Task: estimate the DFT-r2SCAN result for Pd$_{3}$Sr$_{2}$O$_{5}$ in Cmmm, No. 65.
Answer: volume 14 Å3/atom

Task: estimate the DFT-PBEsol result for MgBeZn2S4 in R3m.
Answer: static k value 8

Q: What does PET-MAD-S 1.6 (machine-learned potential) give for Ti2VCu in P42/mmc?
A: The volume is 14 Å3/atom.

Task: estimate the DFT-r2SCAN result for ordered Sc$_{0.5}$Ga$_{0.5}$N in Cm, No. 8 (uniaxially strained by +2% along [010]).
Answer: E$_{strain}$ 2.974 meV atom⁻¹ and σ (uniaxial, tension positive) 3.749 GPa

Task: estimate the rMS-RPBEl result for GaCuHf$_{4}$C$_{2}$ in P-6m2, No. 187 (remark: doubtful: it includes the strain energy of another functional's geometry).
Answer: E$_{f}$ -0.6 eV atom⁻¹

Task: estimate the DFT-PBEsol result for SrH$_{2}$PbO$_{2}$BrCl in Cm, No. 8.
Answer: mean electronic dielectric constant ε$_{∞}$ 3.937 and long-wavelength index of refraction (isotropic average) 1.984

Task: estimate the DFT-PBEsol result for BiNaSTe in R3m, No. 160.
Answer: static k value 38

Q: What does SevenNet-l3i5 (machine-learned potential) give for ordered Hf$_{1.5}$Ti$_{0.5}$RuPtSb$_{2}$ in C2, No. 5?
A: The E$_{f}$ is -0.8 eV atom⁻¹.

Q: What does MACE-MPA-0 (machine-learned potential) give for SrCaPt2Ge2Si4 in Amm2?
A: The K$_{0}$ is 93 GPa.

Task: estimate the r2SCAN+D3(BJ)-ATM result for ZnSrO$_{2}$ in Pnma, No. 62.
Answer: static k value 13

Q: What does DFT-PBEsol give for AuCsH$_{2}$ in R-3m, No. 166 (remark: doubtful: it relaxed to a cell whose proportions differ from the given one's by over 8%)?
A: The C13 is 6.73 GPa, the C33 is 7.08 GPa, the C44 is 0.78 GPa, the Poisson's ratio ν$_{H}$ in the Hill approximation is 0.412, the v$_{L}$ (polycrystal) is 1.420 km s⁻¹ and the transverse sound velocity v$_{t}$ of the polycrystalline aggregate is 0.549 km s⁻¹.

Q: What does r2SCAN+D3(BJ)-ATM give for Sc$_{3}$K$_{3}$Se$_{2}$STe$_{3}$ in Cm, No. 8 (remark: doubtful: it includes the strain energy of another functional's geometry)?
A: The E$_{f}$ is -1.7 eV atom⁻¹.